First-principles data

Calculations on SnCa3Te4 (P4/mmm) with HSE yield a formation energy of -1.44 eV/atom. With Boltzmann equation in r2SCAN, we obtain for LaKTe2 (R-3m) a share of the lattice thermal conductivity that is tunnelling between modes at 300 K by the Boltzmann equation in r2SCAN of 2.63 %, a ratio of the best direction's lattice thermal conductivity to the worst's at 300 K by the Boltzmann equation in r2SCAN of 2.27, a lattice thermal conductivity in r2SCAN at 300 K in the worst direction of 1.42 W/(m K), a mean width of the phonons, as a share of their frequency, at 300 K by the Boltzmann equation in r2SCAN of 1.53 % and a mean lattice thermal conductivity at 300 K by the Boltzmann equation in r2SCAN of 2.62 W/(m K). With HSE, we obtain for BaLi2SiTe4 (I-42m) a calculated least direct gap of 1.43 eV. With r2SCAN+rVV10, we obtain for SnZnCu2Te3Se (Cm) a transmittance of daylight through a film 10 nm thick of 53 %, a plasmonic quality −ε1/ε2 at 633 nm of 0.00, a reflectance at 633 nm of 28 %, a contrast of the reflectance between polarisations at 633 nm of 1 points, a mean ε2 of the transitions between bands from 800 to 2500 nm of 6.4 and a mean absorption of a small sphere in water from 700 to 1350 nm of 4.4 μm² per μm³. With r2SCAN+D4, we obtain for beta-cadmium hydroxide a formation energy of -1.18 eV/atom. In the lab, Cd(OH)2 (P-3m1) shows a formation enthalpy of -1.162 eV/atom (298 K, precipitate). Calculations on Cr2CuBa2F14 (C2/c) with r2SCAN+U yield a formation energy of -3.07 eV/atom. Calculations on ScY3S6 (R3) (temperature: 300, mass of: Sc, mass: 114.8) with Boltzmann equation in r2SCAN, with Sc's mass set to 114.8 yield a mean lattice thermal conductivity at 300 K by the Boltzmann equation in r2SCAN, with one element's mass changed of 4.58 W/(m K), a lattice thermal conductivity in its best direction at 300 K by the Boltzmann equation in r2SCAN, with one element's mass changed of 5.13 W/(m K), a lattice thermal conductivity in its worst direction at 300 K by the Boltzmann equation in r2SCAN, with one element's mass changed of 4.30 W/(m K), a ratio of the best direction's lattice thermal conductivity to the worst's at 300 K by the Boltzmann equation in r2SCAN, with one element's mass changed of 1.19, a mean lattice thermal conductivity with one isotope of each element at 300 K by the Boltzmann equation in r2SCAN, with one element's mass changed of 4.58 W/(m K) and a mean width of the phonons, as a share of their frequency, at 300 K by the Boltzmann equation in r2SCAN, with one element's mass changed of 1.90 %. With strained cells' stresses (r2SCAN+rVV10), we obtain for Cd2SiS4 (I-4) (temperature: 600, bands: hse06, carriers: holes, doping: 19) a longitudinal modulus, as AMSET was given it of 69 GPa.